crystal, symmetry, system, theory, remark, result
orthorhombic hafnium oxide, Pca2_1, "pair made of Si replacing Hf and Y replacing Hf, charge 0, spin 1/2, about C1 symmetry, nucleus: Hf with 7 O at 1.99 to 2.24 Å, 1.99 Å from the atom with the most spin", DD-PBE0 on HSE06 geometries, "a lower, rearranged state exists; the electron may be partly the host's own", ∫(ρ↑ − ρ↓) dV over the atom's Voronoi cell -0.014 electrons
"Si(100)-(2×1), with one H on each dimer atom", -, "etch step (*Si)2(*SiH)SiF + HF(g) + H2O(g) → (*Si)2SiF2 + *SiH2 + H2O(g) (HF breaking the Si-Si dimer bond, with H2O as the proton's relay; doped with As; As in place of a subsurface Si, two bonds from the site), 1.18 nm² cell", r2SCAN+rVV10, "this method missed its lab check on barriers; a higher saddle may lie on the way; a state is metallic, and so sensitive to the k-mesh; for very heavy doping, and the dopant's effect is uncertain by about 0.1 eV; the saddle covers only part of the step", activation barrier relative to the adsorbed reactants 1.14 eV
aqueous cleavage of the Ge-O bond of Ge(GeH3)(OH)2-OGeH3 (a cluster model of germanium's native oxide) by water, -, "associative mechanism, in pure water, 3 extra water molecules treated explicitly", PBE0-D3(BJ)/SMD//B3LYP-D4, "this method missed its lab check; in ωB97M-V/SMD it lies below a neighboring minimum, so is no barrier from that side", "G_rel(TS2) at 25 °C (Ge–O bond rupture, isolated reactants = 0) 41.5 kJ mol⁻¹"
α-alumina, -, "Te replacing O, N↑ − N↓ equivalent to 1 μB at q = +3 and 0 μB at q = +2, higher-lying local minimum at q = +2", HSE06, one charge is never the lowest (negative U); such energies were too low in their lab check, "Eem for electron capture at q = +3 (vertical, if radiative) 3.01 eV; vertical defect-to-conduction-band transition energy, initial charge +2 6.02 eV; classical (Franck-Condon) emission energy for radiative hole capture at charge +2 2.09 eV; vertical valence-band-to-defect transition energy, initial charge +3 5.11 eV"
γ-InSe (R3m) doped with Cd on 6.25% of the In sites (1.1×10²¹ cm⁻³), -, "bulk layered crystal, periodic array of neutral dopants, site beside 3 Se and 1 In (in its layer's lower half, along z), at the undoped r2SCAN+rVV10 lattice, site symmetry 3m", r2SCAN on r2SCAN+rVV10 geometries, "the same calculation in HSE06 missed its lab check; another form is close in energy, and other methods may prefer it", rigid-band optical mass change on switching on spin-orbit coupling (undoped host at the same hole concentration) 1 %
4H-silicon carbide, P6_3mc, "pair made of Sc replacing Si and antisite Si on the C sublattice, 4H polytype, charge +3, Cs symmetry, local vibrational mode: the 2nd highest of 3, mostly of atoms other than the defect's Si, in a phonon gap", PBEsol at r2SCAN's lattice, "its lab check passed, but had no case like this", wave number within the harmonic approximation 683 cm-1
ferroelectric Pca2_1 ZrO2(001) film sandwiched between W(110) electrodes under short-circuit conditions, -, "8 cation planes thick, bcc W strained to fit the film, abrupt single-domain model, polarization counted from cubic fluorite, with 1/2 O removed and 1/2 N added for each outermost cation at its top interface, polarized away from the top interface", PBEsol on r2SCAN+rVV10 geometries, not checked against measurements, "E⊥ in the film (normal to the film plane, negative if opposing P) 2.3 MV/cm"
bare MgO(100), -, "one impact of a neutral 25 eV Ar atom, incident along the normal, on a line that passes 1.09 Å from O at the top and 1.11 Å from Mg at the top, slab at 0 K, depths below the host's highest atom, negative above it", r2SCAN molecular dynamics, "the total energy wasn't well conserved; one trajectory, not a mean", kinetic energy of the impinging particle at a simulation time of 1.2 fs 25.04 eV; kinetic energy of the impinging particle at a simulation time of 7.1 fs 25.05 eV; kinetic energy of the impinging particle at a simulation time of 13 fs 24.86 eV; kinetic energy of the impinging particle at a simulation time of 19 fs 23.28 eV; kinetic energy of the impinging particle at a simulation time of 25.5 fs 15.36 eV; kinetic energy of the impinging particle at a simulation time of 28.7 fs 9.36 eV
bilayer of GaSe-type Ga2SeTe (Se-Ga-Ga-Te from the bottom) in AbbA AbbA stacking, -, "site order: bottom to top, uppercase = anion", r2SCAN+rVV10, not checked against measurements, E_rel (reference: AbbA BccB stacking) 76.71 meV per unit cell; interlayer separation measured between the facing planes of atoms 4.137 angstrom; change in electrostatic potential from the bottom vacuum to the top vacuum 713.8 mV
dissociation of adsorbed SiCl4 into adsorbed SiCl3 and adsorbed Cl on the Si-terminated (011) surface of PtSi (b < a < c setting) precovered with 10.1 Pt per nm², -, 1.58 nm² surface supercell, harmonic transition-state theory on RPBE//rev-vdW-DF2, -, log10 of the reaction probability per incident gas molecule at 300 °C -10.2
amorphous phase of In-Ga-Zn-O with 1:3:6 cation stoichiometry, -, "O atom (bonded to 1 In, 1 Ga and 1 Zn at 1.81 to 2.07 Å), pristine, quenched model 7", r2SCAN with semicore states, such values missed their lab check; a learned potential made the glass, electric quadrupole coupling constant C_Q of the O-17 nucleus 5.49 MHz
glassy In2O3, -, "O atom (bonded to 4 In at 2.09 to 2.34 Å), pristine, quenched model 7", LAK on r2SCAN geometries, such values missed their lab check; a learned potential made the glass, electric quadrupole coupling constant C_Q of the O-17 nucleus -1.90 MHz